Calculated properties

[SevenNet-0 (machine-learned potential)] FeCo2Ga (Cmmm), +3% biaxial strain in the (001) plane: energy relative to the unstrained cell = 5.177 meV/atom, mean in-plane stress, positive in tension = 2.437 GPa
[PET-MAD-S 1.6 (machine-learned potential)] ordered PbS0.5Se0.5 (R-3m), [1-100] axis strained uniaxially by -0.5%: energy relative to the unstrained cell = 0.102 meV/atom, uniaxial stress, positive in tension = -0.237 GPa
[DFT-PBEsol] Ba2CaB2O6 (C2/m), -3% equibiaxial strain in (001), other strain components zero: energy relative to the unstrained cell = 23.72 meV/atom, mean in-plane stress, positive in tension = -9.658 GPa
[Vashishta (force field)] β-tridymite SiO2, shear strain of +0.75% between the [0001] and [1-100] directions: energy relative to the unstrained cell = 0.063 meV/atom, shear stress = 0.157 GPa
[SevenNet-0 (machine-learned potential)] TiSe (Pnma), [100] axis strained uniaxially by +0.8%: energy relative to the unstrained cell = 0.211 meV/atom, uniaxial stress, positive in tension = 0.459 GPa
[DFT-PBEsol] AgAlSSe (R3m), +3% (0001) biaxial strain: energy relative to the unstrained cell = 13.39 meV/atom, mean in-plane stress, positive in tension = 3.231 GPa
[DFT-PBEsol] AgGaSeTe (Cc), +2.4% equibiaxial strain in (001), other strain components zero: energy relative to the unstrained cell = 10.38 meV/atom, mean in-plane stress, positive in tension = 2.514 GPa
[DFT-PBE] HfGeO4 (Cmmm), under uniaxial strain of +1.5% in the [010] direction, other dimensions fixed: energy relative to the unstrained cell = 3.328 meV/atom, uniaxial stress, positive in tension = 6.628 GPa
[DFT-PBEsol] Co3InPbS2 (R-3m), -1.5% (0001) biaxial strain: energy relative to the unstrained cell = 6.025 meV/atom, mean in-plane stress, positive in tension = -4.152 GPa
[DFT-PBEsol] ZrO2 (P4_2/nmc), under uniaxial strain of -2.25% in the [110] direction, other dimensions fixed: energy relative to the unstrained cell = 8.938 meV/atom, uniaxial stress, positive in tension = -11.11 GPa
[rigid-ion Morse (force field)] ordered Sn0.5Ge0.5O2 (Pmn2_1), [100] axis strained uniaxially by +0.5%: energy relative to the unstrained cell = 0.291 meV/atom, uniaxial stress, positive in tension = 1.761 GPa
[PET-OMAD-S (machine-learned potential)] tridymite-type AlPO4 (P6_3mc), +1.2% (0001) biaxial strain: energy relative to the unstrained cell = 3.244 meV/atom, mean in-plane stress, positive in tension = 2.439 GPa
[PET-OMAD-S (machine-learned potential)] Li2TaNbO6 (R3), +2% uniaxial strain along [0001], other dimensions held: energy relative to the unstrained cell = 3.152 meV/atom, uniaxial stress, positive in tension = 4.748 GPa
[PET-OMat-S (machine-learned potential)] ideal β-cristobalite GeO2, -2% (110) biaxial strain: energy relative to the unstrained cell = 8.747 meV/atom, mean in-plane stress, positive in tension = -3.319 GPa
[DFT-PBEsol] CsH2PO4 (P21), -2.4% biaxial strain in the (001) plane: energy relative to the unstrained cell = 4.292 meV/atom, mean in-plane stress, positive in tension = -1.795 GPa
[PBE+D3] In2AlAs2Sb (Imm2), [001] axis strained uniaxially by -1%: energy relative to the unstrained cell = 0.424 meV/atom, uniaxial stress, positive in tension = -0.454 GPa
[MEAM (force field)] PtNi5 (Pmmm), -2% uniaxial strain along [001]: energy relative to the unstrained cell = 3.431 meV/atom, uniaxial stress, positive in tension = -4.888 GPa
[GFN1-xTB (tight binding)] ordered AlP0.375As0.625 (Pm), under uniaxial strain of -3.6% in the [001] direction, other dimensions fixed: energy relative to the unstrained cell = 11.42 meV/atom, uniaxial stress, positive in tension = -4.835 GPa
[PET-MAD-S 1.6+D3(BJ) (machine-learned potential)] Sb2OTe2, sheet, +1.5% biaxial strain in its plane: energy relative to the unstrained cell = 2.838 meV/atom, mean in-plane stress, positive in tension = 0.611 N/m
[DFT-PBEsol] PbSiGe6 (Amm2), [010] axis strained uniaxially by +1.6%: energy relative to the unstrained cell = 2.081 meV/atom, uniaxial stress, positive in tension = 1.371 GPa
[GFN1-xTB (tight binding)] ordered Sn0.25Ge0.625Si0.125 (P3m1), -2.4% equibiaxial strain in (0001), other strain components zero: energy relative to the unstrained cell = 14.64 meV/atom, mean in-plane stress, positive in tension = -3.921 GPa
[PBE+D3] GeSSe (P3m1), +1% uniaxial strain along [1-100], other dimensions held: energy relative to the unstrained cell = 0.859 meV/atom, uniaxial stress, positive in tension = 1.258 GPa
[PET-OMat-S+D3(BJ) (machine-learned potential)] MgZn3O4 (Pmm2), +0.8% uniaxial strain along [100]: energy relative to the unstrained cell = 0.283 meV/atom, uniaxial stress, positive in tension = 0.935 GPa
[DFT-PBEsol] RbLaAu4O8 (I-4), -3.6% equibiaxial strain in (001), other strain components zero: energy relative to the unstrained cell = 27.75 meV/atom, mean in-plane stress, positive in tension = -8.859 GPa